DFT results

Formula  System  Method  Remark  ¹⁷O C_Q [MHz]
amorphous InGaZnO4 of low density (4.75 g/cm³)  O atom (bonded to 3 In at 2.06 to 2.12 Å), defect-free, quenched sample 1  HSE06 on r²SCAN geometries  such values missed their lab check; a learned potential made the glass  3.91